EAM (force field) run on TaW3 [Immm, no. 71] finished: volume per atom = 16.3 Å^3/atom
DFT (r2SCAN) run on TaPt [P4/nmm, no. 129] finished: ρ_ab (phonon-limited, 300 K) = 11.42 micro-ohm cm, phonon-limited electrical resistivity ρ_c at 300 K = 25.61 micro-ohm cm, λ_e-ph = 0.357, electron mean free path at 300 K = 9.493 nm